Simulation summary

| formula | space group | case | functional | remark | result |
|---|---|---|---|---|---|
| Cu2InSeS2 | Cc | - | r2SCAN | - | electronic DOS in a window of about ±0.4 eV centered on the Fermi energy 0.473 states/eV per atom |
| Zr$_{2}$OsCo intermetallic | #166 | (110) plane strained biaxially by +3% | r2SCAN | not the ground state | electronic DOS in a window of about ±0.4 eV centered on the Fermi energy 0.524 states/eV per atom; highest spin moment of any atom 1.649 Bohr magnetons; E$_{strained}$ − E$_{unstrained}$ 24.88 meV atom⁻¹; average in-plane stress (σ$_{xx}$ + σ$_{yy}$)/2 (tensile > 0) 7.346 GPa |